GW (G0W0 from PBE) predicts that monoclinic In$_2$GaAlN$_4$ in Cm has a calculated band gap of 1.3 eV. r²SCAN+rVV10 gives trigonal In$_8$WSSe$_6$ in P3m1 a volume of 28 Å³/atom. PBE+U predicts that MnAl2Te4 in I-42m has a largest spin moment on one atom of 4.498 μB. DFT-PBE gives monoclinic Fe$_2$CoPdNi$_4$ in C2/m (-1.5% uniaxial deformation along [010]) a volume of 12 Å³/atom. HSE06@PBE predicts that rhombohedral SnGeSTe in R3m (shear strain of +3.38% between the [1-100] and [0001] directions) has a calculated smallest direct gap of 0.457 eV. LAK predicts that monoclinic ordered GeS$_{0.125}$Se$_{0.875}$ in Pm (+1.5% equibiaxial strain in (001)) has a hole mass (harmonic mean over directions) of 0.425 m_e. mBJ predicts that trigonal GaAl$_2$Sb$_2$As in P3m1 (remark: doubtful: the gap is so narrow that the bands may be inverted) has a hole mass (harmonic mean over directions) of 0.173 m_e. DFT-PBEsol predicts that MnS in R-3m (+1.6% biaxial strain in the (0001) plane, other dimensions held) has a largest spin moment on one atom of 4.090 μB, an energy relative to the unstrained cell of 4.426 meV/atom and a mean in-plane stress, positive in tension of 2.941 GPa. In the lab, unstrained MnS (α, Fm-3m) shows an ordered moment of 5 μB (for Mn, low temperature, neutron diffraction). DFT-PBE predicts that rhombohedral BiGaAsSb in R3m (remark: doubtful) has a mean Fermi velocity of 10.59 10⁵ m/s. DFT-PBEsol predicts that monoclinic TaNb$_2$VO$_{10}$ in Pm (-2.25% equibiaxial strain in (001)) has an energy relative to the unstrained cell of 11.98 meV/atom and a mean in-plane stress, positive in tension of -6.413 GPa. DFT-r2SCAN gives a 2D sheet of PbBrI (remark: doubtful) an ionization potential of 7.1 eV. PBE+U predicts that rhombohedral CuFeV$_2$O$_6$ in R3 has a magnetic moment of 0.7 μB/atom. DFT-PBE predicts that Nb2WVO8 in C2/m (+1.6% biaxial strain in the (100) plane) (remark: not the ground state) has a calculated band gap of 0.0 eV. DFT-PBE predicts that rhombohedral ordered In$_{0.5}$Al$_{1.5}$O$_3$ in R3 has a hole mass (harmonic mean over directions) of 2.255 m_e, a shear modulus (Hill average) of 108.4 GPa, a Young's modulus (Hill average) of 275.4 GPa, an elastic constant C11 of 384.7 GPa and an elastic constant C12 of 151.0 GPa. DFT-PBEsol gives orthorhombic Na$_3$BiO$_4$ in Cmmm (-0.8% equibiaxial strain in (001)) a lowest optical phonon at the zone centre (negative if imaginary) of 48.15 cm⁻¹. DFT-PBEsol gives CeRu2Si2 in I4/mmm (-2% biaxial strain in the (100) plane) a magnetic moment of 0.0 μB/atom.